Computed values

crystal & space group & method & incompressibility [GPa] \\
\hline
PbFCl-type LaSF & - & r2SCAN+rVV10 & 102 \\
CsBiIn$_2$O$_6$ (cesium bismuth indium oxide) & P6$_3$/m & r²SCAN & 48 \\
EuMg2FeH8 & P-3m1 & r²SCAN & 59 \\
intermetallic PaAl$_2$ & I4$_1$/amd & r²SCAN & 89 \\